Mg3MoO6 (R3), Na(i) by DFT-r2SCAN (remark: with one Mg atom pushed out of its site) -> binding energy of one added Na atom -0.11 eV, voltage for one added Na atom -0.11 V, volume that one added Na atom takes up 14.7 Å³
hexagonal perovskite Ba3CaRu2O9, Na(i) by DFT-r2SCAN -> binding energy of one added Na atom -0.55 eV, voltage for one added Na atom -0.55 V, volume that one added Na atom takes up 18.3 Å³, change of the cell's net moment with one Na atom added 1 μB
Ba2Ru7O18 (P-1), Na(i) by DFT-r2SCAN (remark: may include the filling of a band) -> binding energy of one added Na atom 0.46 eV, voltage for one added Na atom 0.46 V
ordered Cd0.5Zn0.5Te (P-4m2), Na(i) by r²SCAN+rVV10 -> binding energy of one added Na atom -0.49 eV, voltage for one added Na atom -0.49 V, volume that one added Na atom takes up 25.4 Å³, change of the cell's net moment with one Na atom added 0.00 μB
α-Al2O3 (R-3c), Na(i) by DFT-r2SCAN (remark: may include the filling of a band) -> binding energy of one added Na atom -7.33 eV, voltage for one added Na atom -7.33 V
PbZrO3 (Pbam), interstitial Na by DFT-r2SCAN (remark: may include the filling of a band, with the framework broken) -> binding energy of one added Na atom -1.74 eV
Al3O3N (R-3m), Na(i) by DFT-r2SCAN (remark: may include the filling of a band, with the framework broken) -> binding energy of one added Na atom -6.95 eV
GaN, Na(i) by DFT-r2SCAN -> binding energy of one added Na atom -4.76 eV, voltage for one added Na atom -4.76 V, volume that one added Na atom takes up 16.1 Å³, change of the cell's net moment with one Na atom added 0.00 μB
V2SiO7 (Pa-3), Na(i) by DFT-r2SCAN -> binding energy of one added Na atom 1.45 eV, voltage for one added Na atom 1.45 V, volume that one added Na atom takes up 2.0 Å³, change of the cell's net moment with one Na atom added 1 μB
β-ZrSi (Cmcm), Na(i) by DFT-r2SCAN -> binding energy of one added Na atom -6.27 eV, voltage for one added Na atom -6.27 V, volume that one added Na atom takes up 19.3 Å³, change of the cell's net moment with one Na atom added 0.00 μB
CaLu2O4 (Pnma), Na(i) by DFT-r2SCAN (remark: may include the filling of a band) -> binding energy of one added Na atom -4.49 eV, voltage for one added Na atom -4.49 V
SnGe7 (P-43m), interstitial Na by DFT-r2SCAN -> binding energy of one added Na atom -0.81 eV, voltage for one added Na atom -0.81 V, volume that one added Na atom takes up 23.0 Å³, change of the cell's net moment with one Na atom added 0.00 μB